Computed values

When BaMgHfZrO6 [Pmmm] is calculated with PBEsol, the mean electron mass is 0.38 m_e.

We ran r2SCAN on Ag<sub>2</sub>MgHgAs<sub>2</sub>S<sub>6</sub> [P1, No. 1] (-0.75% [100] uniaxial strain) and found that its mean electron mass is 0.53 m_e.

When Zn3SeTe2 [P3m1] is calculated with GLLB-SC, the mean electron mass is 0.12 m_e.

We ran PBEsol+D3(BJ) on cubic LaAlO3 [Pm-3m] (+1.6% biaxial strain in the (001) plane, other dimensions held) and found that its mean electron mass is 0.51 m_e.

We ran PBEsol on ScAlO<sub>3</sub> (scandium orthoaluminate) [R32, No. 155] (at 2 gigapascals) (remark: doubtful) and found that its mean electron mass is 1.80 m_e.

When MnTi<sub>2</sub>SnO<sub>6</sub> [R3, No. 146] is calculated with PBEsol (remark: doubtful), the mean electron mass is 2.41 m_e.

We ran LDA on α-beryllium dichloride [Ibam, No. 72] (+2% (100) biaxial strain) and found that its mean electron mass is 0.59 m_e.

When an ultrathin sheet of In<sub>4</sub>Se<sub>3</sub>S (+1% equibiaxial in-plane strain) is calculated with PBE, the mean electron mass is 0.19 m_e.